We ran r²SCAN+rVV10 on the (110) face of Na₂In₂SiSe₆ (Cc) and found that its surface formation energy is 0.39 J m⁻².
We ran DFT (r2SCAN) on the (100) surface of HfZr2Si (P42/n) and found that its surface formation energy is 1.95 J m⁻².
When the (100) surface of TaPt2 (Cmcm) is calculated with DFT (r2SCAN), the surface formation energy is 2.44 J m⁻².
When the (0001) face of ordered Hf₀.₇₅Zr₂.₂₅O (R32) is calculated with DFT (r2SCAN), the surface formation energy is 1.93 J m⁻².
We ran DFT (r2SCAN) on the (112) face of CaGdPt₂ (P4/mmm) and found that its surface formation energy is 1.05 J m⁻².
When the (100) face of CaNiGe₃ (Pm3̄n) (spin polarization neglected) is calculated with DFT (r2SCAN), the surface formation energy is 0.64 J m⁻².
When the (001) face of scheelite-type SrZnF₄ is calculated with DFT (r2SCAN), the surface formation energy is 0.54 J m⁻².
When the (101̄1) face of AuMo₂N₃ (P6̄m2) is calculated with DFT (r2SCAN), the surface formation energy is 2.05 J m⁻².
When the (0001) face of 1T-hafnium ditelluride (P3̄m1) is calculated with r²SCAN+D4, the surface formation energy is 0.12 J m⁻².
When the (0001) face of CuS (copper(II) sulfide) (P3̄m1) is calculated with DFT (r2SCAN), the surface formation energy is 0.13 J m⁻².
When the (111) face of TaWPt₂ (I4̄m2) is calculated with DFT (r2SCAN) (remark: perhaps lowered by a distortion), the surface formation energy is 2.23 J m⁻².
When the (101) surface of TiTaAl2 (I4/mmm) is calculated with DFT (r2SCAN), the surface formation energy is 2.33 J m⁻².
We ran DFT (r2SCAN) on the (001) face of BaCa₇Mn₁₅BeP₁₆ (Cm) (remark: may be polar) and found that its surface formation energy is 1.50 J m⁻².
When the (10-14) surface of Nb3ReOs (R-3m) is calculated with DFT (r2SCAN), the surface formation energy is 3.15 J m⁻².
We ran DFT (r2SCAN) on the (010) face of Cr₂P (dichromium phosphide) (P2₁/m) and found that its surface formation energy is 1.17 J m⁻².
When the (213̄0) face of BaGa₄O₇ (P6₃/m) is calculated with DFT (r2SCAN), the surface formation energy is 1.16 J m⁻².
When the (112) surface of ScTiTaOs4Al (P4/mmm) is calculated with DFT (PBEsol), the surface formation energy is 2.89 J m⁻².
When the (001) face of AgTaS₃ (Cmcm) is calculated with r²SCAN+rVV10, the surface formation energy is 0.46 J m⁻².
When the (403̄) face of Zn₄In₃GaAs₄Te₄ (P1) is calculated with r²SCAN+rVV10, the surface formation energy is 0.58 J m⁻².
We ran DFT (r2SCAN) on the (001) face of Pt₂₇Cu₅ (I4/mmm) and found that its surface formation energy is 2.09 J m⁻².
We ran r²SCAN+rVV10 on the (100) surface of spinel CdAl2S4 (Fd-3m) and found that its surface formation energy is 0.81 J m⁻².
We ran DFT (r2SCAN) on the (4-3-11) surface of La3As5O12 (R3) and found that its surface formation energy is 0.58 J m⁻².
We ran r²SCAN+rVV10 on the (011) face of MgCoGa₄ (Pmma) (spin polarization neglected) and found that its surface formation energy is 1.13 J m⁻².
When the (110) surface of CeNiGe3 (I4mm) is calculated with DFT-LDA, the surface formation energy is 1.27 J m⁻².
When the (113) face of Sc₄Zr₂Ti₃Al₁₉ (P4/mmm) is calculated with r²SCAN+rVV10, the surface formation energy is 1.81 J m⁻².
We ran DFT (r2SCAN) on the (110) face of Zn₂Pt₃O₈ (P4₃32) and found that its surface formation energy is 1.02 J m⁻².
When the (100) surface of InGaN2 (Pmc21) is calculated with DFT (r2SCAN), the surface formation energy is 1.63 J m⁻².
When the (310) face of C16 Zr₂Ni (spin polarization neglected) is calculated with DFT (r2SCAN), the surface formation energy is 1.90 J m⁻².
We ran DFT (r2SCAN) on the (101̄3) face of Co₂OsAl₃ (P3̄m1) and found that its surface formation energy is 2.59 J m⁻².
We ran DFT (r2SCAN) on the (010) surface of Ba2Zr5N8 (Cm) and found that its surface formation energy is 1.75 J m⁻².
When the (11-1) surface of Ag3VO4 (C2/c) is calculated with DFT (r2SCAN), the surface formation energy is 0.40 J m⁻².
We ran DFT (PBEsol) on the (100) face of Pt₂GaO₆ (P4₂/mnm) and found that its surface formation energy is 1.79 J m⁻².